Within rev-vdW-DF2, the ring → chain transition of a C6 cluster adsorbed on the silicon-terminated (111) face of NiSi₂ (chain-C6: a chain of bare carbon atoms, ring-C6: a ring of bare carbon atoms) (remark: this method missed its lab check; the surface itself rearranges) is found to have an activation barrier from the adsorbed reactant of 0.62 eV. Within rev-vdW-DF2, RuH₂(PF₃)(a) → RuH(PF₃)(a) + H(a) on the Al-terminated (100) face of RuAl (remark: this method missed its lab check) is found to have an activation barrier from the adsorbed reactant of 0.99 eV.